Simulation summary

Formula; Space group; System; Theory; Remark; Result; measured
Ta3MoW4; Cmmm; -; PBEsol; -; V/N 16.2 Å³ per atom; -
K2SrTa2O7; I4/mmm; -; r²SCAN; -; "lowest Γ-point phonon frequency excluding acoustic modes (imaginary reported as negative) 67.62 cm^-1; mean high-frequency relative permittivity 3.836; n∞ (orientational average) 1.959; birefringence (ne − no) -0.111"; -
Ca4Cu; Pm-3m; -; PBEsol; -; bulk modulus K 24 GPa; -
ordered In0.25Ga0.75P; P3m1; biaxially strained by -3.6% in the (10-10) plane; PBEsol; -; "E_strained − E_unstrained 30.54 meV per atom; mean in-plane stress (negative in compression) -6.565 GPa"; -
Nb6TiPt; Pm-3; -; SG4; -; V/N 17.2 Å³ per atom; -
ordered Sn0.5Ge0.5S0.75Se0.25; Cm; biaxially strained by +2% in the (001) plane; LDA; -; V/N 22.5 Å³ per atom; -
Sc3Co2Ga; P4/mmm; -3.6% uniaxial strain along [001]; PBEsol; -; magnetic moment 0.12 μB/atom; -
CaY2InN; P4/mmm; -; r²SCAN; -; V/N 22.6 Å³ per atom; -
Sc3WO; Pm-3m; at the lattice parameters of Sc3NbO; LDA; -; density of electronic states g(E) within roughly 0.2 eV on either side of the Fermi level 0.551 states/eV per atom; -
Be3Mn3Se4Te2; P3m1; -; PBEsol; not the ground state; V/N 21.0 Å³ per atom; -
VSe2; R3m; at 3 GPa; rVV10; -; V/N 19.6 Å³ per atom; -
LiFeZr2O6; R3; -; OFR2; -; calculated bandgap 1.21 eV; -
Ba2ZrS2Te2; I4/mmm; -; LDA; doubtful: it includes the strain energy of another functional's geometry; E_form -1.82 eV/atom; -
brookite TiO2; -; shear strain of +2.25% between the [100] and [001] directions; PBEsol; -; "E_strained − E_unstrained 1.750 meV per atom; shear stress τ 2.345 GPa"; -
1T-TiTe2; P-3m1; under uniaxial strain of +1.5% in the [1-100] direction, other dimensions fixed; HSE06+D3(BJ); -; "density of electronic states g(E) within roughly 0.2 eV on either side of the Fermi level 0.321 states/eV per atom; Fermi-surface average of vF 5.184 10⁵ m/s; E_strained − E_unstrained 1.891 meV per atom; uniaxial normal stress (compression negative) 1.636 GPa"; -
In4GeSb2Te; I-42m; -; PBEsol; -; E_form -0.09 eV/atom; -
ordered TiPtNiIn0.5Al0.5; P-4m2; -0.5% [001] uniaxial strain; r²SCAN; -; density of electronic states g(E) within roughly 0.2 eV on either side of the Fermi level 0.746 states/eV per atom; -
SrZnSn3; I4mm; -; r²SCAN; -; E_form -0.30 eV/atom; -
Fe2O5; C2/m; -; HSE03; not the ground state; "density of electronic states g(E) within roughly 0.2 eV on either side of the Fermi level 0.161 states/eV per atom; spin polarization near the Fermi level 9.91 %; maximum local spin moment 2.836 μB"; -
CsRbSrS2O8; R3m; -; LDA; -; V/N 14.5 Å³ per atom; -
LuHfSbO6; P312; at the lattice parameters of LaHfSbO6; TASK; -; calculated minimum vertical band gap 4.589 eV; -
LaNiO4; P-1; -2% [001] uniaxial strain; PBEsol+SOC; -; magnetic moment 0.16 μB/atom; -
hexagonal Ni2Si; -; -; LDA; -; E_form -0.60 eV/atom; Ni2Si (anti-PbCl2 type, low-temperature form, Pnma): formation enthalpy = -132 kJ/mol (298 K)
Ta3VW4; Cmmm; -; PET-MAD-S 1.6 (machine-learned potential); -; E_form -0.07 eV/atom; -